[DFT (r2SCAN)] a-InGaZnO4 at a low density of 5.24 g/cm³, In atom (bonded to 6 O; to 5 O without the defect; 2.78 Å from the defect) at interstitial H (charge -1; as a hydroxyl; nearest metals Ga at 2.5 Å, In at 2.6 Å, In at 2.8 Å, In at 2.8 Å and In at 3.1 Å) (remark: such values missed their lab check, which had only other elements; a learned potential made the glass; metals trap two of the electrons, and in HSE06 such forms are almost never as stable as charge +1): ¹¹⁵In quadrupole coupling C_Q (eQV_zz/h) = 224 MHz, quadrupolar asymmetry parameter η_Q = 0.49